DFT results

Cu₂Mg₂Ca₃As₄ (0001) (P-3m1) by r2SCAN => ionization energy 2.53 eV
KNbS2 (P21/m), (10-1) surface by r2SCAN => work function 2.92 eV
Cd2InAsS2 (Cmc21), (100) surface by r²SCAN+rVV10 => surface energy 0.48 J/m²
V₃Ni₂BiK₂O₁₂ (I4₁/acd) by r²SCAN+U => formation energy -2.06 eV per atom